Simulation summary

BeCdO2 (I-42d, tetragonal), at 12 GPa; PBEsol+D3(BJ)-ATM; lowest optical-branch frequency at the BZ center (negative for an imaginary mode): 120.4 cm⁻¹; average high-frequency dielectric constant: 4.693; directionally averaged long-wavelength refractive index: 2.166; optical anisotropy Δn (n_e − n_o): 0.002
Cl3F (Cmc21), at 4 GPa; HSE06+BSE; binding energy E_b of the lowest-energy direct exciton: 2.175 eV; energy of the lowest optically active exciton: 3.429 eV
AlGaSe5 (I-4), at 0.5 GPa; DFT-r2SCAN; calculated smallest valence-to-conduction band gap at the same k-point: 2.080 eV
Hf4CN3 (Pmmm); DFT-r2SCAN; DOS near E_F (about ±0.2 eV): 0.280 states/eV per atom
B6P (R-3m, rhombohedral), at 10 GPa; HSEsol; calculated smallest valence-to-conduction band gap at the same k-point: 3.423 eV
Mn2B (I4/mcm); PET-OMat-S (machine-learned potential) (remark: without LO-TO splitting); highest Γ-point phonon frequency: 605 cm⁻¹
Ti3RhMnCo (I4/mmm); MACE-MPA-0 (machine-learned potential); polycrystalline shear wave velocity: 2.981 km/s; θ_D from the mean sound velocity: 415.9 K
Mg3Zn3S2Se4 (Cm, monoclinic), +2% uniaxial strain along [010]; DFT-r2SCAN; elastic strain energy: 1.872 meV/atom; σ (uniaxial, tension positive): 1.274 GPa